Crystal  Symmetry  Theory  Atomic volume [A^3/atom]
HfSSe  #12  r2SCAN+rVV10  24.6